Simulation summary

We ran r2SCAN+rVV10 on Cs2PoI4 (I4/mmm) and found that its 5p-projected electron count per Cs site in the occupied bands is 6.0, its centroid of the occupied Cs 5p PDOS (E_VBM = 0) is -7.95 eV, its 6p-projected electron count per Po site in the occupied bands is 3.7, its centroid of the occupied Po 6p PDOS (E_VBM = 0) is -2.22 eV, its 5p-projected electron count per I site in the occupied bands is 5.5 and its centroid of the occupied I 5p PDOS (E_VBM = 0) is -1.85 eV.
We ran r²SCAN on Ca2CuZn (P4/mmm, No. 123) and found that its 3d-projected electron count per Cu site in the occupied bands is 9.9, its centre of gravity of the occupied Cu 3d states with respect to the Fermi energy is -2.75 eV, its 3d-projected electron count per Zn site in the occupied bands is 10 and its centre of gravity of the occupied Zn 3d states with respect to the Fermi energy is -7.22 eV.